First-principles data

Calculations on an O atom (bonded to 3 Ga and 1 Zn; 3.99 Å from the defect) at an O vacancy holding one H (charge +1; as H on metal; the missing O was bonded to 3 Ga; nearest metals Ga at 1.7 Å, Ga at 2.7 Å, Ga at 2.8 Å, Ga at 3.1 Å and Ga at 3.4 Å) in amorphous Ga-Zn-O with Ga:Zn = 5:1 with LAK on r2SCAN geometries (remark: such values missed their lab check; a learned potential made the glass) yield a ¹⁷O quadrupolar coupling constant C_Q of -2.56 MHz.
Calculations on an O atom (bonded to 1 In and 2 Ga at 1.84 to 2.07 Å) in amorphous In-Ga-O with In:Ga = 1:5 (non-defective cell, melt-quench realization 7) with r2SCAN with semicore states (remark: such values missed their lab check; a learned potential made the glass) yield a ¹⁷O quadrupolar coupling constant C_Q of 4.71 MHz.